1. cubic Ba₂AlBiO₆ (Fm3̄m, cubic): GGA-PBEsol bulk modulus 141 GPa
2. tetragonal YFe₂BSi (I4mm, tetragonal), (100) surface plane, 5.6 Å thick: HSE average DOS within approximately ±0.2 eV of the Fermi level 0.293 states/eV per atom, maximum site-projected spin moment 2.790 μB
3. Tl2ZrBr6 (C2/m), (001) surface, 12.2 Å film: TM calculated band gap 2.72 eV
4. tetragonal Ti₄MoWP₄ (P4/m, tetragonal): GGA-PBEsol E_form -1.02 eV/atom
5. rhombohedral LaNiCu₂ (R3m, rhombohedral), (112̄0) surface plane, 8.2 Å thick: HSE average DOS within approximately ±0.2 eV of the Fermi level 0.472 states/eV per atom
6. tetragonal MoFe₂Pt₃ (P4/mmm, tetragonal): HSE calculated band gap 0.00 eV
7. tetragonal Zr₂N₂O (I4/mmm, tetragonal), (101) surface plane, 3.8 Å thick: r²SCAN surface energy σ 0.99 J/m^2
8. tetragonal Zn₂PBr (I4̄2d, tetragonal): GGA-PBEsol single-crystal elastic constant C44 25.45 GPa, Voigt-Reuss-Hill Poisson ratio ν_VRH 0.325, aggregate compressional wave velocity VP 4.114 km/s, S-wave velocity of the polycrystalline material 2.095 km/s, ΘD (elastic) 246.2 K
9. trigonal InGa₂PSb₂ (P3m1, trigonal), Zn(Ga) center (site 1 of 4), 1 out of 12: r²SCAN a-axis length 4.237 angstrom, unit cell dimension c 21.40 angstrom, average distance from the impurity site to the 4 nearest atoms 2.528 angstrom, per-atom volume change ΔV/V0 -0.694 %
10. AuIn, (001)-oriented film, approximately 13 Å thick, with Sn on the outermost In sites: GGA-PBEsol calculated band gap 0.00 eV
11. tetragonal Au₆CuIn₂ (P4₂/mnm, tetragonal), (001) surface plane, 8.0 Å thick: optB88-vdW (remark: doubtful) average DOS within approximately ±0.2 eV of the Fermi level 0.438 states/eV per atom
12. rhombohedral LiLa₂FeO₆ (R3̄, rhombohedral), Pd(Fe) center, 1 out of 4: GGA-PBEsol (remark: not the ground state) total magnetic moment per cell 10 μB, maximum site-projected spin moment 2.215 μB
13. chalcostibite copper antimony disulfide, Ti(Cu) center, doped with 12.5% titanium: r2SCAN+D3(BJ)-ATM (remark: doubtful: the moment doesn't fit the electron count, so bands are partly filled on this k-mesh) total magnetic moment per cell 0.778 μB, maximum site-projected spin moment 0.593 μB
14. orthorhombic GaAl₃P₄ (Pmm2, orthorhombic), biaxially strained by -0.75% in the (100) plane ({110} in cubic notation): GGA-PBEsol median optical excitation energy 4.579 eV
15. RbMg4Sb3 (R-3m), neutral Rb vacancy, 32-atom cell: r²SCAN average outward movement of the atoms coordinating the defect site 0.000 angstrom, maximum atomic displacement in the host lattice 0.068 angstrom
16. trigonal ZnBi₂O₆ (P3̄1m, trigonal), (112̄0) surface plane, 10.9 Å thick: r2SCAN+D3(BJ) ionization potential 8.06 eV
17. monoclinic Sr₂Zn₂As₃ (C2/m, monoclinic), Ag(Zn) center (site 1 of 2), 1 out of 12: SG4 (remark: doubtful: it includes the strain energy of another functional's geometry) energy of substitution 0.52 eV
18. Y4P3Se (I4/mmm): M06-SX average DOS within approximately ±0.4 eV of the Fermi level 0.177 states/eV per atom
19. tetragonal AuCuAg₂ (P4/mmm, tetragonal): r²SCAN average DOS within approximately ±0.4 eV of the Fermi level 0.264 states/eV per atom
20. tetragonal Pd₃Au₄Bi (I4/mmm, tetragonal), Ag(Pd) center (next to 8 Au and 4 Pd), 1 out of 15: HSE energy of substitution 0.11 eV
21. tetragonal CaIr₂SiGe (P4/nmm, tetragonal), (100) surface plane, 8.3 Å thick: r2SCAN-L (remark: doubtful: it includes the strain energy of another functional's geometry) surface energy σ 1.23 J/m^2
22. tetragonal Al₂PBi (I4̄2d, tetragonal): MS-PBEl E_form -0.26 eV/atom
23. monoclinic Ge₇S₂Te₅ (Cm, monoclinic), As(Te) center (site 3 of 5), 1 out of 15: r²SCAN a-axis length 7.908 angstrom, cell length b 4.023 angstrom, unit cell dimension c 23.24 angstrom, average distance from the impurity site to the 6 nearest atoms 2.868 angstrom, per-atom volume change ΔV/V0 -0.443 %
24. monoclinic KSnFBr₂ (P2₁/m, monoclinic), 2D form, 2-layer: HSE06+D3 EA 2.61 eV